First-principles data

HSE06 on r2SCAN geometries run on amorphous 2:1:2 indium-gallium-zinc oxide, metal atom (of those within 4 Å) whose 1s level changes most at an O vacancy (charge +2) (remark: such values missed their lab check; a learned potential made the glass; some sites include a lasting rearrangement of the glass) finished: size of the quadrupole coupling C_Q of ⁷¹Ga (mean over 4 sites where that is Ga) = 23.6 MHz, size of the quadrupole coupling C_Q of ⁷¹Ga (lowest of 4 sites where that is Ga) = 18.6 MHz, size of the quadrupole coupling C_Q of ⁷¹Ga (highest of 4 sites where that is Ga) = 36.4 MHz, scatter (1σ) of the size of the quadrupole coupling C_Q of ⁷¹Ga (over 4 sites where that is Ga) = 8.6 MHz